DFT results

- bare Si0.5Ge0.5(100), with buckled dimers (p(2×2)), C atom (in C4H10Al; bonded to 3 H and C; one of 2 alike) of reacted AlEt3 (split into C4H10Al (on Ge) and C2H5 (on Si)), coverage 0.82 per nm²: PBEsol ΔSCF on r2SCAN+rVV10 geometries (remark: its lab check passed, but had no case like this; one random arrangement of the alloy; other products may be lower) C 1s XPS peak position on a binding-energy scale zeroed at the adsorbate-free surface's vacuum level and calibrated with one measured line 289.34 eV
- clean Ir(111), C atom (bonded to H, 2 C and Pt, and to Ir of the surface) of intact adsorbed Pt(MeCp)Me3, coverage 0.98 per nm²: RPBE ΔSCF on r2SCAN+rVV10 geometries (remark: its lab check passed, but had no case like this) Fermi-referenced C 1s XPS binding energy calibrated to a single measured peak 284.27 eV